[DFT (PBEsol)] Au1 Ge1 La1 (11-20) surface (P-6m2, hexagonal), 4.4 Å film: surface energy per unit area = 1.3 J/m^2
[HSE12] As2 In5 Sb3 (010) surface (Cm, monoclinic), 6.7 Å film (remark: doubtful: it includes the strain energy of another functional's geometry): surface energy per unit area = 0.5 J/m^2
[r2SCAN meta-GGA] Co1 P1 Ti1 (010) surface (Pnma, orthorhombic), 7.0 Å film: surface energy per unit area = 2.8 J/m^2
[r2SCAN meta-GGA] Ga1 Sb1 Sn2 (110) surface (I-42d, tetragonal), 4.5 Å film: surface energy per unit area = 0.6 J/m^2
[HISS+SOC] Rh1 Sn1 Te1 (010) surface (P2_1/c, monoclinic), 9.9 Å film (remark: doubtful: it includes the strain energy of another functional's geometry): surface energy per unit area = 1.2 J/m^2
[HSE06 hybrid DFT] Al1 As1 In2 Sb2 (100) surface (I-4m2, tetragonal), 6.6 Å film: surface energy per unit area = 0.5 J/m^2
[r²SCAN+rVV10] Br6 Cd1 Sb1 Tl1 (11-20) surface (P312, trigonal), 10.7 Å film: surface energy per unit area = 0.2 J/m^2
[PET-OMat-S (machine-learned potential)] Al1 Co2 U2 (100) surface (P4/mbm, tetragonal), 7.0 Å film: surface energy per unit area = 1.9 J/m^2
[optPBE-vdW] Cd5S3Te2 (R3m), (11-20) surface, 6.4 Å film (remark: doubtful: it includes the strain energy of another functional's geometry): surface energy per unit area = 0.4 J/m^2
[PET-OMAD-S (machine-learned potential)] Ta5 W2 (0001) surface (R-3m, rhombohedral), 19.5 Å film: surface energy per unit area = 3.2 J/m^2
[HSE06 hybrid DFT] Mg1 Pd4 Sc1 Sn2 (11-20) surface (R-3m, rhombohedral), 6.8 Å film (remark: doubtful: it includes the strain energy of another functional's geometry): surface energy per unit area = 1.1 J/m^2
[PET-OMAD-S (machine-learned potential)] Rh2 Sc1 Si1 (100) surface (I4/mmm, tetragonal), 4.1 Å film: surface energy per unit area = 1.4 J/m^2
[r2SCAN meta-GGA] H1 La2 Li1 O3 (010) surface (Immm, orthorhombic), 5.6 Å film: surface energy per unit area = 1.2 J/m^2
[HISS] K5 Li1 Sb2 (11-20) surface (R-3m, rhombohedral), 11.9 Å film (remark: doubtful: it includes the strain energy of another functional's geometry): surface energy per unit area = 0.3 J/m^2
[r²SCAN-L] Po2 Se1 Tl6 (100) surface (C2/m, monoclinic), 8.9 Å film (remark: doubtful: it includes the strain energy of another functional's geometry): surface energy per unit area = 0.1 J/m^2
[DFT (PBEsol)] Bi1 O6 Ru2 (11-20) surface (P-31m, trigonal), 10.4 Å film: surface energy per unit area = 1.2 J/m^2
[SOGGA] Ag1 Ba1 (010) surface (Pnma, orthorhombic), 9.7 Å film (remark: doubtful: it includes the strain energy of another functional's geometry): surface energy per unit area = 0.6 J/m^2
[MACE-MPA-0 (machine-learned potential)] Ag1 Ni3 Sb1 Sn2 (010) surface (Cm, monoclinic), 4.1 Å film: surface energy per unit area = 0.8 J/m^2
[HISS] C4 Mo1 Nb2 Ti1 (100) surface (I-4m2, tetragonal), 6.6 Å film (remark: doubtful: it includes the strain energy of another functional's geometry): surface energy per unit area = 1.6 J/m^2
[r²SCAN+SOC] MnCu2Al Heusler alloy (110) surface, 4.1 Å film (remark: doubtful: it includes the strain energy of another functional's geometry): surface energy per unit area = 1.5 J/m^2
[SOGGA] Bi2 Ni1 O6 (001) surface (P4_2/mnm, tetragonal), 9.8 Å film (remark: doubtful: it includes the strain energy of another functional's geometry): surface energy per unit area = 1.1 J/m^2
[PET-MAD-S 1.6 (machine-learned potential)] Al2 In3 P5 (010) surface (Cm, monoclinic), 8.1 Å film: surface energy per unit area = 0.8 J/m^2
[rev-vdW-DF2] In1 Sn1 Sr2 (100) surface (P2_1/m, monoclinic), 6.2 Å film (remark: doubtful: it includes the strain energy of another functional's geometry): surface energy per unit area = 0.7 J/m^2
[HSE06 hybrid DFT] Cu1 Ni3 Sn3 (010) surface (Cm, monoclinic), 6.1 Å film (remark: doubtful: it includes the strain energy of another functional's geometry): surface energy per unit area = 1.1 J/m^2